[B3LYP-D4/C-PCM with no outer waters] [Ge(C2H4NO2)2(OH)3]⁻(aq), octahedral, singlet, ligand bound by 2 amine N and 1 carboxyl O; ligand, in any protonation state: glycinate: highest harmonic frequency = 3804 cm-1
[B3LYP-D4/C-PCM with no outer waters] [Hf(C6H10NO4)(OH)(H2O)2] dissolved in water, distorted capped trigonal prismatic, singlet, ligand bound by 2 alcohol O, 1 amine N and 1 carboxyl O; ligand, in any protonation state: bicinate: highest harmonic frequency = 3836 cm-1
[B3LYP-D4/C-PCM with no outer waters] [Sc(C6H5O2)(H2O)6]²⁺(aq), pentagonal bipyramidal, singlet, ligand bound by 1 phenolic O, protonated at phenolic O; ligand, in any protonation state: catecholate: highest harmonic frequency = 3835 cm-1
[B3LYP-D4/C-PCM with no outer waters] aqueous species Rh(C2H3N3)(H2O)5³⁺, octahedral, singlet, ligand bound by 1 ring N, protonated at ring N; ligand, in any protonation state: 1,2,4-triazole: highest harmonic frequency = 3768 cm-1